Q: What does GGA-PBE give for CoAl3 (P42/mnm)?
A: The net magnetization is 0.00 μ_B/atom.

Q: What does r²SCAN+rVV10 give for NdBi2O4Cl (P4/mmm)?
A: The crystal density is 8.00 g cm⁻³ and the energy relative to the most stable decomposition products is -65 meV per atom.